Calculations on a gamma-CuBr(1 1 0) slab (film thickness 12.1 Å) with revPBE (remark: doubtful: it includes the strain energy of another functional's geometry) yield a surface energy σ of -0.34 J m⁻².
Calculations on InGaAl₄N₆ [Cm] with PBE yield an average distance between Ga and its 4 nearest neighbours of 2.000 Å and an average distance between In and its 4 nearest neighbours of 2.124 Å.